monoclinic AuF6Zn (P21/c, monoclinic) by r²SCAN → bulk modulus 32 GPa